With r2SCAN, we obtain for the (010) face of intermetallic Sc4AgAl3 [Pmmm] (Sc2AgAl-terminated, with Sc2Al2 beneath) a work function of 3.83 eV.